DFT results

crystal & functional & remark & result \\
\hline
P-4m2 InGaSb2(112) [zincblende (110)] on P63/mmc MoTe2(0001) & r²SCAN+rVV10 & - & work of separation per unit area 0.237 J/m²; minimum interfacial distance 3.67 Å; interfacial dipole shift -0.00817 eV \\
Ia-3 Lu₂O₃(110)/F-43m ZnTe(110) & r²SCAN+rVV10 & - & work of separation per unit area 0.559 J/m²; minimum interfacial distance 1.96 Å; interfacial dipole shift -1.52 eV \\
P-4m2 AlInP₂(112) [zincblende (110)]/P-3m1 SrZn₂As₂(10-11) & r²SCAN+rVV10 & - & work of separation per unit area 0.671 J/m²; minimum interfacial distance 2.36 Å; interfacial dipole shift 1.11 eV \\
Im-3m Ra(110) on Fm-3m Au(111) & r²SCAN+rVV10 & - & work of separation per unit area 2.03 J/m²; minimum interfacial distance 3.04 Å; contact potential difference Φ(film) − Φ(substrate) -2.90 eV \\
P-3m1 Sm₂O₂S(01-11)/Pmc2₁ AlInN₂(100) [wurtzite (11-20)] & r²SCAN+rVV10 & - & work of separation per unit area 1.81 J/m²; minimum interfacial distance 1.82 Å; interfacial dipole shift -1.66 eV \\
F-43m TaRuSb(110)/F-43m ZnS(110) & r²SCAN+rVV10 & - & work of separation per unit area 1.49 J/m²; minimum interfacial distance 2.43 Å; interfacial dipole shift -0.840 eV \\
Pnma TiSi(001) on P63mc CdS(11-20) & r²SCAN+rVV10 & this method failed a lab check: work of separation & work of separation per unit area 1.14 J/m² \\
P63/mmc Mo2GaC(0001) on P21/m Bi2In4S9(001) & r²SCAN+rVV10 & this method failed a lab check: work of separation & work of separation per unit area 3.01 J/m² \\